{"compound": "Ta4MoS3Se7", "space_group": "Cm", "system": "point defect Sb_S (site 1 of 3), on 1 of 9 sublattice sites", "method": "HSE06+D3(BJ)", "remark": "doubtful: this method may have relaxed the cell to another structure than the given one", "density of states within about 0.4 eV of the Fermi energy [states/eV per atom]": 0.362}
{"compound": "delta-Al3Ni2", "space_group": "P-3m1", "system": "Co substituting for Ni, 1 in 18", "method": "mBEEF", "density of states within about 0.4 eV of the Fermi energy [states/eV per atom]": 0.288}